With r2SCAN + spin-orbit coupling, we obtain for TaTe2Br6 (P-1) a valence spin splitting of 0.00 meV, a valence spin splitting coefficient α of 0.00 eV Å, a conduction spin splitting of 0.00 meV and a conduction spin splitting coefficient α of 0.00 eV Å.
With r2SCAN + spin-orbit coupling, we obtain for BiScBr₆ (C2) a valence spin splitting of 82 meV and a conduction spin splitting of 140 meV.
With r2SCAN + spin-orbit coupling, we obtain for C₁₆H₁₅ClN₂O (P1̄) a valence spin splitting of 0.00 meV, a valence spin splitting coefficient α of 0.00 eV Å, a conduction spin splitting of 0.00 meV and a conduction spin splitting coefficient α of 0.00 eV Å.
With r2SCAN + spin-orbit coupling, we obtain for BiAl(PO4)2 (C2/m) a valence spin splitting of 0.00 meV, a valence spin splitting coefficient α of 0.00 eV Å, a conduction spin splitting of 0.00 meV and a conduction spin splitting coefficient α of 0.00 eV Å.